Formula & Space group & Theory & Cu 3d orbital occupancy per atom & E$_{F}$-referenced center of mass of the occupied Cu 3d partial DOS [eV] \\
\hline
Cu$_{4}$Sr$_{3}$ & Cmcm & DFT (r2SCAN) & 9.9 & -2.89 \\